Simulation summary

With mTASK, we obtain for Te substituting for I in Ag3SI [R3] (1 in 9) a total magnetic moment per cell of 1 Bohr magnetons and a largest atomic spin magnetic moment of 0.190 Bohr magnetons. Calculations on Sb substituting for Si (site 2 of 2) in MgBeSi2P4 [I-4] (1 in 10) with DFT-PBEsol (remark: doubtful: the moment doesn't fit the electron count, so bands are partly filled on this k-mesh) yield a total magnetic moment per cell of 0.631 Bohr magnetons and a largest atomic spin magnetic moment of 0.059 Bohr magnetons.